Simulation summary

| Crystal | Case | Functional | Mean Born effective charge of N (perpendicular to c) [e] | Mean Born effective charge of N (along c) [e] |
|---|---|---|---|---|
| yttrium-doped wurtzite Al0.67Sc0.33N (16.7% of cation sites) | (0001) film, biaxial strain ε = +3%, one quasi-random cation arrangement in an Al24Sc16Y8N48 cell | r2SCAN+rVV10 | -2.88 | -3.18 |
| zinc- and hafnium-codoped wurtzite AlN, with 8.33% and 8.33% of cation sites occupied, respectively | (0001) film, biaxial strain ε = 0%, one quasi-random cation arrangement in an Al40Zn4Hf4N48 cell | r2SCAN+rVV10 | -2.59 | -2.79 |
| magnesium- and zirconium-codoped wurtzite GaN, with 16.7% and 16.7% of cation sites occupied, respectively | stress-free, Ga32Mg8Zr8N48 SQS supercell, one configuration | r2SCAN+rVV10 | -2.76 | -2.92 |
| calcium- and tantalum-codoped wurtzite AlN, with 8.33% and 4.17% of cation sites occupied, respectively | stress-free, Al42Ca4Ta2N48 SQS supercell, one configuration | r2SCAN+rVV10 | -2.58 | -2.74 |